First-principles data

| formula | symmetry | method | remark | result |
|---|---|---|---|---|
| SnTe2 (tin ditelluride) | P-3m1, trigonal | r²SCAN+rVV10 | - | near-Fermi-level density of states (DOS, window half-width ≈ 0.4 eV) 0.496 states/eV per atom; highest Γ-point phonon frequency of the simulation cell 154.9 cm⁻¹ |
| ordered Ta0.5Nb0.5W | Fm-3m, cubic | HSE06 | - | near-Fermi-level density of states (DOS, window half-width ≈ 0.2 eV) 0.622 states/eV per atom; average Fermi velocity 7.930 10⁵ m/s |
| Ge4 Ir1 Ni2 | R-3m, rhombohedral | vdW-DF2 | - | near-Fermi-level density of states (DOS, window half-width ≈ 0.2 eV) 0.348 states/eV per atom |
| Nb1 Ta1 Ti1 | I4mm, tetragonal | r2SCAN | - | bulk resistivity × MFP, basal plane 4.476 10⁻¹⁶ Ω m²; ρ_0λ along c 6.686 10⁻¹⁶ Ω m² |
| Sc3GaN4 | C2/m | LC-ωPBE | - | computed minimum direct band gap 7.327 eV |
| Co2WSi6 | C222 | PBEsol | - | lowest optical phonon frequency at Γ (imaginary shown as negative) -48.74 cm⁻¹ |
| Nb2O5 (niobium pentoxide) | C2/m, monoclinic | PET-OMAD-S (machine-learned potential) | doubtful: a label or description may not fit the structure that was computed | lowest optical phonon frequency at Γ (imaginary shown as negative) 51.53 cm⁻¹ |
| Br1 I1 N2 Zn4 | R-3m, rhombohedral | HSE06 | - | computed energy gap 0.00 eV |